DFT results

Formula, Space group, System, Theory, Remark, Result
TiTa₅Al₂C₄, #156, "-2.4% uniaxial strain along [11-20], other dimensions held", DFT (LDA), -, average nearest-neighbor distance 2.241 angstrom; shortest center-to-vertex distance in the Ti coordination polyhedron 2.059 angstrom; longest center-to-vertex distance in the Ti coordination polyhedron 2.075 angstrom
α-AuO₂F₆, -, "+4.5% biaxial strain in the (001) plane, other dimensions held", r2SCAN+D3(BJ), -, average nearest-neighbor distance 1.753 angstrom; shortest center-to-vertex distance in the F coordination polyhedron 1.919 angstrom; longest center-to-vertex distance in the F coordination polyhedron 1.922 angstrom
B₂NAs, #12, on the lattice of B2NP, rev-vdW-DF2, -, average nearest-neighbor distance 1.612 angstrom; ⟨d⟩ from the As site to its 3 NNs 2.045 angstrom
Hf₄AlN₃, #194, on the lattice of Ti4AlN3, DFT-PBEsol, -, average nearest-neighbor distance 2.184 angstrom; mean first-shell distance at the Hf site 2.122 angstrom
AsSbSTe₂, -, 2D sheet, DFT-PBEsol, -, average nearest-neighbor distance 2.779 angstrom; z_max − z_min of the atomic positions 6.878 angstrom; lattice parameter a 3.986 angstrom; ⟨d⟩ from the As site to its 6 NNs 2.876 angstrom
CuSnO₂, -, "2D sheet, +0.8% uniaxial strain in its plane, at right angles to a shortest lattice vector", DFT-PBEsol, -, average nearest-neighbor distance 2.002 angstrom; z_max − z_min of the atomic positions 1.517 angstrom; shortest center-to-vertex distance in the Cu coordination polyhedron 1.920 angstrom; longest center-to-vertex distance in the Cu coordination polyhedron 1.938 angstrom; resulting in-plane strain in the transverse direction -0.366 %
IrAsI, -, "2D sheet, -3% biaxial strain in its plane", DFT (LDA), -, average nearest-neighbor distance 2.512 angstrom; z_max − z_min of the atomic positions 2.959 angstrom; shortest center-to-vertex distance in the As coordination polyhedron 2.363 angstrom; longest center-to-vertex distance in the As coordination polyhedron 2.363 angstrom
WNbS₃Se, #156, on the lattice of WVS3Se, PBE+D3(BJ), -, average nearest-neighbor distance 2.439 angstrom; ⟨d⟩ from the Nb site to its 6 NNs 2.438 angstrom
TaTi4C5, I4/mmm, "+1.6% biaxial strain in the (100) plane, other dimensions held", DFT-PBE, -, average nearest-neighbor distance 2.179 angstrom; shortest center-to-vertex distance in the Ti coordination polyhedron 2.150 angstrom; longest center-to-vertex distance in the Ti coordination polyhedron 2.285 angstrom
ZrTiSn₂Se₈, #10, on the lattice of ZrTiSn2S8, PBE+D3(BJ), -, average nearest-neighbor distance 2.597 angstrom; ⟨d⟩ from the Se site to its 3 NNs 2.630 angstrom
Sr2HfTiO6, Pmm2, "+2.4% biaxial strain in the (001) plane, other dimensions held", DFT-PBEsol, -, average nearest-neighbor distance 2.106 angstrom; shortest center-to-vertex distance in the Ti coordination polyhedron 1.828 angstrom; longest center-to-vertex distance in the Ti coordination polyhedron 2.230 angstrom
hunchunite (Au₂Pb), -, "+2% biaxial strain in the (001) plane, other dimensions held", DFT-PBEsol, -, average nearest-neighbor distance 2.996 angstrom; shortest center-to-vertex distance in the Au coordination polyhedron 2.839 angstrom; longest center-to-vertex distance in the Au coordination polyhedron 2.867 angstrom
Ru₃Rh₂NiAl₆, #71, +3% shear strain between [001] and [100], DFT-PBE, -, average nearest-neighbor distance 2.567 angstrom; shortest center-to-vertex distance in the Rh coordination polyhedron 2.578 angstrom; longest center-to-vertex distance in the Rh coordination polyhedron 2.587 angstrom
GeBi₂SeTe₃, -, 2D sheet, DFT-PBE, -, average nearest-neighbor distance 2.987 angstrom; z_max − z_min of the atomic positions 11.21 angstrom; lattice parameter a 4.276 angstrom; ⟨d⟩ from the Bi site to its 6 NNs 3.160 angstrom
BeY₂As₂Te, #187, on the lattice of BeLa2As2Te, DFT-PBEsol, -, average nearest-neighbor distance 2.589 angstrom; ⟨d⟩ from the Y site to its 3 NNs 2.893 angstrom
LiMn₂S₄, #227, "-2.25% uniaxial strain along [110], other dimensions held", DFT-PBE, -, average nearest-neighbor distance 2.320 angstrom; shortest center-to-vertex distance in the S coordination polyhedron 2.314 angstrom; longest center-to-vertex distance in the S coordination polyhedron 2.341 angstrom
Sr₂Au₂SiGe, #25, on the lattice of Sr2Cu2SiGe, DFT-PBEsol, -, average nearest-neighbor distance 2.655 angstrom; ⟨d⟩ from the Au site to its 3 NNs 2.369 angstrom
Pt₂GaSb, #31, "+2.4% biaxial strain in the (001) plane, other dimensions held", DFT-PBEsol, -, average nearest-neighbor distance 2.611 angstrom; shortest center-to-vertex distance in the Sb coordination polyhedron 2.686 angstrom; longest center-to-vertex distance in the Sb coordination polyhedron 2.889 angstrom
FeCoB₂, #38, +3% shear strain between [001] and [100], DFT-PBE, -, average nearest-neighbor distance 1.959 angstrom; shortest center-to-vertex distance in the B coordination polyhedron 1.820 angstrom; longest center-to-vertex distance in the B coordination polyhedron 1.852 angstrom
InSe, Pnnm, on the lattice of InS, DFT-PBEsol, -, average nearest-neighbor distance 2.591 angstrom; ⟨d⟩ from the Se site to its 3 NNs 2.653 angstrom
tungsten telluride, -, 2D sheet, DFT-PBE, -, average nearest-neighbor distance 2.754 angstrom; z_max − z_min of the atomic positions 3.730 angstrom; lattice parameter a 3.509 angstrom; ⟨d⟩ from the W site to its 6 NNs 2.754 angstrom
Mg₂Cd₃ZnTe₆, #21, "+1% uniaxial strain along [100], other dimensions held", DFT-r2SCAN, -, average nearest-neighbor distance 2.761 angstrom; shortest center-to-vertex distance in the Te coordination polyhedron 2.678 angstrom; longest center-to-vertex distance in the Te coordination polyhedron 2.852 angstrom
Bi₃AsSe₃, #160, on the lattice of Tl3AsSe3, DFT-r2SCAN, -, average nearest-neighbor distance 2.516 angstrom; ⟨d⟩ from the Bi site to its 14 NNs 3.773 angstrom
Pt₃NiGe₂Si₂, #6, "+2.4% biaxial strain in the (001) plane, other dimensions held", DFT-PBE, -, average nearest-neighbor distance 2.457 angstrom; shortest center-to-vertex distance in the Ni coordination polyhedron 2.398 angstrom; longest center-to-vertex distance in the Ni coordination polyhedron 3.157 angstrom
gallium(II) selenide, #187, "+2.4% uniaxial strain along [11-20], other dimensions held", PBE+D3(BJ), -, average nearest-neighbor distance 2.465 angstrom; shortest center-to-vertex distance in the Se coordination polyhedron 2.481 angstrom; longest center-to-vertex distance in the Se coordination polyhedron 2.496 angstrom
Sr₂TiMnO₆, #123, +1.5% shear strain between [110] and [001], DFT (LDA), not the ground state, average nearest-neighbor distance 2.035 angstrom; shortest center-to-vertex distance in the O coordination polyhedron 1.844 angstrom; longest center-to-vertex distance in the O coordination polyhedron 1.939 angstrom
Zn₂SSe, #156, "+3% biaxial strain in the (0001) plane, other dimensions held", DFT-PBEsol, -, average nearest-neighbor distance 2.396 angstrom; shortest center-to-vertex distance in the Zn coordination polyhedron 2.345 angstrom; longest center-to-vertex distance in the Zn coordination polyhedron 2.479 angstrom
Rb₂PtH₄, #139, on the lattice of K2PtH4, DFT-PBEsol, -, average nearest-neighbor distance 1.974 angstrom; ⟨d⟩ from the Rb site to its 8 NNs 2.795 angstrom
Mn5CdSe, P4/mmm, "+1.6% biaxial strain in the (001) plane, other dimensions held", DFT-PBEsol, -, average nearest-neighbor distance 2.532 angstrom; shortest center-to-vertex distance in the Cd coordination polyhedron 2.718 angstrom; longest center-to-vertex distance in the Cd coordination polyhedron 2.745 angstrom
LiAg₃O₂, #72, "+2.25% biaxial strain in the (001) plane, other dimensions held", DFT-PBEsol, -, average nearest-neighbor distance 2.087 angstrom; shortest center-to-vertex distance in the Ag coordination polyhedron 2.115 angstrom; longest center-to-vertex distance in the Ag coordination polyhedron 2.127 angstrom
In₂AlP₂As, #44, on the lattice of In2GaP2As, DFT-PBEsol, -, average nearest-neighbor distance 2.439 angstrom; ⟨d⟩ from the Al site to its 4 NNs 2.415 angstrom
MoSeTe, #187, +1.8% shear strain between [11-20] and [1-100], rev-vdW-DF2, -, average nearest-neighbor distance 2.635 angstrom; shortest center-to-vertex distance in the Mo coordination polyhedron 2.557 angstrom; longest center-to-vertex distance in the Mo coordination polyhedron 2.724 angstrom